DFT results

Formula; System; Theory; Remark; Result
cyclo[CH2CH2CHCHCH] surface species on ruthenium (10-11); -; r²SCAN+rVV10//rev-vdW-DF2; the same calculation in rev-vdW-DF2 missed its lab check; formation energy (against CH4(g) and H2(g)) 3.55 eV
Mo(PF2)(PF3)_ads on molybdenum (110); -; rev-vdW-DF2; "this method missed its lab check; some starts fell apart, so it may be short-lived"; formation energy (against Mo(s), HF(g), PH3(g) and H2(g)) -4.82 eV
low-density amorphous InGaZnO4 (5.24 g/cm³) with one O atom replaced by Cl; at an O site originally bonded to Ga at 1.84 Å, Ga at 1.84 Å, Zn at 2.04 Å, Fermi level at the conduction band minimum, against ½Cl2 and ½O2; r2SCAN meta-GGA; "a learned potential made the glass; not checked against measurements; one site in one model; in a larger cell the conduction band may take its electrons"; formation energy (charge -1) 3.43 eV
atomic hydrogen adsorbed on the Rh(111) surface at a cyclopentadienyl precoverage of 2.5 nm⁻²; 1.57 nm² cell; r²SCAN+rVV10//rev-vdW-DF2; "the same calculation in rev-vdW-DF2 missed its lab check on clean surfaces; the slab's lower magnetic state isn't used"; formation energy (against H2(g)) -0.57 eV